YLu3Sb2Te2 (Cm, monoclinic) was studied in r2SCAN, where its mean distance from Y to its 6 nearest neighbours equals 3.085 Å and its mean distance from Lu to its 6 nearest neighbours equals 3.034 Å. Within r2SCAN, Sr4Y3Sc5O16 (Pm, monoclinic) is found to have a mean distance from Y to its 6 nearest neighbours of 2.264 Å and a mean distance from Sc to its 6 nearest neighbours of 2.159 Å.